Simulation summary

Crystal; Symmetry; System; Theory; Result
GaSb; F-43m; Sb-site P at the 30° Ga-core Shockley partial, Burgers vector 1/6⟨112⟩, line along ⟨110⟩, glide plane (111), core structure: glide set, with its core atoms paired along the line, one defect per 17.3 Å of line; DFT (r2SCAN); "nearest-neighbor distance of P at the dislocation core, charge state 0 2.39 Å; Löwdin charge on P at the dislocation core in charge state 0 -0.04 e; core-centre distance of the minimum-energy site, charge 0 6.8 Å; excess Voronoi cell volume in the defect-free core at its preferred segregation site (charge state 0) -2.5 %"
ZnS; F-43m; P_S at the perfect screw dislocation, Burgers vector 1/2⟨110⟩, line along ⟨110⟩, core structure: shuffle set, in the middle of a six-membered ring, one defect per 15.2 Å of line; DFT (r2SCAN); "nearest-neighbour distance of P in the bulk, charge state -1 2.26 Å; q_Löwdin(P), bulk, defect charge -1 -1.49 e"